Computed values

| compound | symmetry | system | theory | remark | result |
|---|---|---|---|---|---|
| VNi | Pm-3m | - | rev-vdW-DF2 | - | density of states N(E) averaged over approximately E_F ± 0.2 eV 1.734 states/eV per atom; Fermi velocity averaged over the Fermi surface 2.617 10⁵ m/s; spin polarization around the Fermi energy 6.26 %; highest spin moment of any atom 0.756 μ_B |
| CoIr₉Ru₂ | P4/mmm | biaxial ε_∥ = +2.4%, (001) plane | MS1 | doubtful | highest spin moment of any atom 1.816 μ_B |